Computed values

* BiLaCaSrO6 [Pc]: DFT-r2SCAN rms displacement at 298 K (La, a) 0.080 Å, rms displacement at 298 K (La, b) 0.076 Å, rms displacement at 298 K (La, c) 0.080 Å, rms displacement at 298 K (Bi, a) 0.061 Å, rms displacement at 298 K (Bi, b) 0.059 Å, rms displacement at 298 K (Bi, c) 0.060 Å
* Li4Al3Ge3O12I [P-43n], at 600 K: DFT-r2SCAN lattice thermal conductivity 3.2 W/(m K), isotopically pure lattice thermal conductivity 3.2 W/(m K), lattice thermal conductivity in 100 nm grains 2.2 W/(m K), lattice thermal diffusivity 1.2 mm²/s, isochoric heat capacity 2.57 MJ/(m³ K), heat capacity weighted anharmonic linewidth percent of frequency 3.3
* Ir2Hf2La [I4/mmm]: DFT-r2SCAN resistivity rise at 300 K 0.34 % per K, resistivity at 77 K 8.7 μΩ cm, resistivity of 8nm wire along best of three axes at 300 K 51 μΩ cm, current weighted mean free path at 300 K 3.9 nm, Drude lifetime at 300 K 8.6 fs, electronic thermal conductivity by Wiedemann Franz at 300 K 18 W/(m K)
* HgBeS2 [I-42d], at 600 K: DFT-r2SCAN lattice thermal conductivity (a) 1.1 W/(m K), lattice thermal conductivity (b) 1.1 W/(m K), lattice thermal conductivity (c) 1.0 W/(m K)
* MnCrP2O8 [P21/m]: r2SCAN+U volume 11 Å³/atom
* AgRu2P4O14 [P-1]: DFT-r2SCAN volume 12 Å³/atom
* TlLiHPO3 [C2]: r2SCAN+rVV10 isochoric specific heat at 298 K 0.383 J/(g K)
* TbLiO2 [Pnma]: DFT-r2SCAN highest polar longitudinal frequency 704 cm-1
* monoclinic Cu2SiS3: DFT-r2SCAN nearest neighbours (Si–S) 2.10 Å, nearest neighbours (Cu–S) 2.27 Å
* fibrous red P [P-1], at 300 K: r2SCAN+rVV10 lattice thermal conductivity 6.4 W/(m K), isotopically pure lattice thermal conductivity 6.4 W/(m K), lattice thermal conductivity in 100 nm grains 4.2 W/(m K), lattice thermal diffusivity 4.1 mm²/s, isochoric heat capacity 1.55 MJ/(m³ K), heat capacity weighted anharmonic linewidth percent of frequency 0.74; vs expt.: P (white, I-43m): thermal conductivity = 0.236 W/(m K) (298 K)
* ordered PtSe0.25S0.75 [P-4m2], conduction electrons: HSE06 + spin-orbit coupling Seebeck coefficient at 600 K (doping 1e+18 per cm³) -643 μV/K, Seebeck coefficient at 600 K (doping 1e+19 per cm³) -446 μV/K, Seebeck coefficient at 600 K (doping 1e+20 per cm³) -254 μV/K, Seebeck coefficient at 600 K (doping 1e+21 per cm³) -92 μV/K
* SrGe6N8 [Imm2]: DFT-r2SCAN refractive indices for light polarised (along a) 2.212, refractive indices for light polarised (along b) 2.263, refractive indices for light polarised (along c) 2.237